RbLiSnS2 (space group C2/m) was studied in r²SCAN+rVV10 shifted to the HSE06 gap, where its RI at 589 nm (vibration direction 7° from a) equals 2.25, its refractive index n_b at 589 nm equals 2.40 and its refractive index at 589 nm for light polarized nearly perpendicular to the ab plane equals 2.62.

C6H4N2O2S (space group No. 14) was studied in r²SCAN+rVV10, where its electron effective mass equals 9.10 m_e.

Within r²SCAN+rVV10, PdSiTe4 (space group No. 36) is found to have a reflectance at 450 nm of 55 %, a reflectance at 550 nm of 58 %, a reflectance at 633 nm of 56 % and a reflectance at 650 nm of 55 %.

Within r²SCAN, Sr3Zn3Ga8 (space group Immm) is found to have a resistivity × MFP, worst axis of 36.2 ×10⁻¹⁶ Ω m².

C12H32Cl2CuN4O8 (space group P-1) was studied in r²SCAN+rVV10, where its B_0 equals 13 GPa.

Within r²SCAN, CaScMg6 (space group P4/mmm) is found to have a B_0 of 37 GPa.

CaLa3Sb4 (space group No. 221) was studied in r²SCAN+rVV10, where its per-atom electron population of the occupied La(5d) states equals 2.0, its per-atom electron population of the occupied La(4f) states equals 0.1, its DOS-weighted average of E − E_F over occupied La 4f states equals -0.70 eV, its per-atom electron population of the occupied Sb(5s) states equals 1.6, its DOS-weighted average of E − E_F over occupied Sb 5s states equals -7.99 eV and its per-atom electron population of the occupied Sb(5p) states equals 4.0.

AgRhF6 (space group No. 2) was studied in r²SCAN, where its spontaneous magnetization equals 0.22 T.

Within r²SCAN, Ra2ScOsO6 (space group No. 225) is found to have a nearest-neighbour bond length d(Os–O) of 1.99 angstrom, a nearest-neighbour bond length d(Sc–O) of 2.14 angstrom and a nearest-neighbour bond length d(Ra–O) of 2.92 angstrom.

Sr2Rh2Sn3 (space group No. 12) was studied in r²SCAN, where its formation energy from the elements equals -0.6 eV per atom.

Within r²SCAN, Na2CaHfSe4 (space group P2/m) is found to have a magnitude of the Hf quadrupole coupling constant of 1276 MHz and a highest zero-field quadrupole resonance frequency of the Hf nuclei of 273 MHz.

K2LaUTe4 (space group No. 10) was studied in r²SCAN+rVV10, where its electron density-of-states effective mass equals 0.48 m_e, its N_c at 300 K equals 8.3e+18 cm^-3, its CB1–CB2 separation within the CBM spin channel equals 0.01 eV, its E_CBM(opposite spin) − E_CBM equals 0.22 eV, its hole effective mass equals 4.4 m_e and its hole DOS effective mass equals 3.3 m_e.

Within r²SCAN, Gd2H4Te (space group R-3m) is found to have an energy above the hull (EAH) of 15 meV atom⁻¹, a cohesive energy of 3.75 eV per atom, a ρ_calc of 7.41 g/cc and a formation energy per atom including spin-orbit coupling of -0.940 eV per atom.

Within r²SCAN+rVV10, CsEuS2 (space group No. 194) is found to have a shear modulus G of 21.4 GPa, a Young modulus of 54.5 GPa, a Poisson ratio (ν) of 0.27, a ρ_calc of 4.79 g/cc, an incompressibility K of 39.7 GPa and an elastic anisotropy index Aᵁ of 0.02.

ScHfZrIn (space group P4/nmm) was studied in r²SCAN, where its single-crystal elastic constant C11 equals 132 GPa, its single-crystal elastic constant C12 equals 78.1 GPa, its single-crystal elastic constant C13 equals 61.8 GPa, its single-crystal elastic constant C33 equals 125 GPa, its single-crystal elastic constant C44 equals 51.8 GPa and its single-crystal elastic constant C66 equals 74.5 GPa.

MnTi3Sn2(PO4)6 (space group No. 146) was studied in HSE06, where its maximum absolute site-projected moment within Mn spheres equals 4.19 Bohr magnetons.

LaY2ScSe6 (space group No. 146) was studied in r²SCAN+rVV10, where its magnitude of the Sc quadrupole coupling constant equals 1.28 MHz and its highest zero-field quadrupole resonance frequency of the Sc nuclei equals 0.275 MHz.

BaVTe3 (space group No. 36) was studied in r²SCAN+rVV10, where its average Ba Bader charge equals 1.46 e, its average V Bader charge equals 1.15 e and its average Te Bader charge equals -0.87 e.

Ba2Pt4AuSn3 (space group No. 115) was studied in r²SCAN, where its electronic density of states at the Fermi level N(E_F) equals 0.49 per eV per atom.

TaHTe2 (space group No. 160) was studied in r²SCAN+rVV10, where its formation energy from the elements equals -0.5 eV per atom.

Within HSE06, Rb2SeS3 (space group C2/c) is found to have a theoretical direct band gap of 1.84 eV and a theoretical band gap with SOC of 1.74 eV.

Within r²SCAN shifted to the HSE06 gap, K6CuSi2O8 (space group No. 2) is found to have a photon energy at which the direct absorption coefficient reaches 1 μm⁻¹ of 3.81 eV, a theoretical energy difference ΔE (absorption onset minus band gap) of 0.01 eV, a photon energy at which the direct absorption coefficient reaches 10 μm⁻¹ of 3.81 eV, a direct absorption coefficient at 589 nm of 0.00 per μm and an ideal solar cell efficiency for a 0.5 μm thick absorber with direct absorption only of 0.1 %.

Within r²SCAN+rVV10, Ba2TbInSe5 (space group No. 36) is found to have a single-crystal elastic constant C11 of 89.9 GPa, a single-crystal elastic constant C12 of 23.6 GPa, a single-crystal elastic constant C13 of 32.5 GPa, a single-crystal elastic constant C22 of 54.8 GPa, a single-crystal elastic constant C23 of 28.1 GPa and a single-crystal elastic constant C33 of 61.3 GPa.

Within r²SCAN shifted to the HSE06 gap, ScPaTiO6 (space group No. 163) is found to have a long-wavelength limit of the optical refractive index n_∞ of 2.18, an ion-clamped dielectric constant of 4.77, a refractive index n (λ = 589 nm) of 2.25, an optical anisotropy Δn in the long-wavelength limit of 0.039, a Δn(589 nm) of 0.040 and an Abbe value of 25.